Simulation summary

BaIrPtO₆ (P312, #149), +0.5% biaxial strain in the (0001) plane by HSE06 → magnetization M 0.33 μB per atom
Mo₃MnGa₂C₂ (P3m1, #156) by r2SCAN → magnetization M 0.29 μB per atom